Computed values

[GFN1-xTB (tight binding)] TaNb2WS8 [Imm2, no. 44]: density of states within about 0.4 eV of the Fermi level = 0.705 states/eV per atom
[BEEF-vdW] V3Mo3Si2 [R32], Al substituting for Si, 1 in 8: density of states within about 0.4 eV of the Fermi level = 0.600 states/eV per atom
[optPBE-vdW] CrIr2 [P-62m, no. 189], neutral Ir vacancy (12-fold site), 27-atom supercell: density of states within about 0.4 eV of the Fermi level = 1.029 states/eV per atom
[PBEsol] Fe3Pd13 [Amm2, no. 38], neutral Pd vacancy (site 4 of 7), 32-atom supercell: density of states within about 0.4 eV of the Fermi level = 0.969 states/eV per atom, spin polarisation near the Fermi level = -32.37 %, net spin moment of the cell = 27.78 μB, largest spin moment on one atom = 3.352 μB
[MGGAC] HfPdNiAl [P-3m1], neutral Pd-on-Hf antisite, 32-atom cell: density of states within about 0.4 eV of the Fermi level = 0.528 states/eV per atom
[mBEEF] MnZnGa2 [P4/mmm], Hg substituting for Zn, 1 in 8: density of states within about 0.4 eV of the Fermi level = 0.268 states/eV per atom, net spin moment of the cell = 0.005 μB, largest spin moment on one atom = 3.709 μB
[r2SCAN+D3(BJ)] antimony phosphide (SbP) [P-1, no. 2]: density of states within about 0.4 eV of the Fermi level = 0.199 states/eV per atom
[TM] Zr2Rh25 [R-3m, no. 166], distant dopant pair: density of states within about 0.4 eV of the Fermi level = 1.287 states/eV per atom
[SG4] Ba6PtAu2P [R3, no. 146]: density of states within about 0.4 eV of the Fermi level = 0.778 states/eV per atom
[r2SCAN] CaLa2Zn [P4/mmm, no. 123], neutral interstitial N, 32-atom supercell: density of states within about 0.4 eV of the Fermi level = 1.014 states/eV per atom
[BEEF-vdW] strontium mononitride (SrN) [C2/m, no. 12], P-for-N substitution (6-fold site), 1 of 16 replaced: density of states within about 0.4 eV of the Fermi level = 0.497 states/eV per atom
[PBEsol] MnGaGe [P4/nmm, no. 129], Ta-for-Ge substitution, 1 of 8 replaced: density of states within about 0.4 eV of the Fermi level = 0.528 states/eV per atom, spin polarisation near the Fermi level = -35.87 %, net spin moment of the cell = 11.49 μB, largest spin moment on one atom = 2.013 μB
[PBEsol] Sr3MgAl8 [R3m, no. 160], Tl-for-Al substitution (site 2 of 4), 1 of 32 replaced: density of states within about 0.4 eV of the Fermi level = 0.550 states/eV per atom
[PBEsol] TiNb3S6 [P6322, no. 182], Mn-for-Ti substitution, 1 of 4 replaced: density of states within about 0.4 eV of the Fermi level = 0.321 states/eV per atom, spin polarisation near the Fermi level = 63.95 %, net spin moment of the cell = 7.071 μB, largest spin moment on one atom = 3.805 μB
[GFN1-xTB (tight binding)] SnGe3CSi7 [Cm, no. 8]: density of states within about 0.4 eV of the Fermi level = 0.153 states/eV per atom
[r2SCAN] Mg2Y2Cu [C2/c, no. 15], neutral Y vacancy, 30-atom supercell: density of states within about 0.4 eV of the Fermi level = 0.792 states/eV per atom